Computed values

At the DFT-PBEsol level, the (111) facet of caesium hexachlorogermanate in No. 225 (5.9 Å thick film) shows a calculated smallest direct gap of 2.459 eV.
At the vdW-DF2 level, O-site F (next to 2 Si) in GeSiN<sub>2</sub>O in No. 8 (substitution level 1/6) shows a calculated widest gap near the Fermi level of 3.239 eV and a calculated gap between filled and empty levels of 0.000 eV.